Calculated properties

* tetragonal Sr<sub>2</sub>HfSe<sub>4</sub> [I4/mmm]: r2SCAN meta-GGA formation energy -1.88 eV per atom